## TiF$_{4}$ adsorbed on the Al-terminated Al$_{3}$Ti(110) surface
detailed balance with unit sticking on r²SCAN+rVV10//rev-vdW-DF2 results
remark: the same calculation in rev-vdW-DF2 missed its lab check on binding energies
base-10 logarithm of the desorption rate constant in s⁻¹ at 200 °C: -10.3
base-10 logarithm of the desorption rate constant in s⁻¹ at 300 °C: -5.5
base-10 logarithm of the desorption rate constant in s⁻¹ at 400 °C: -2.1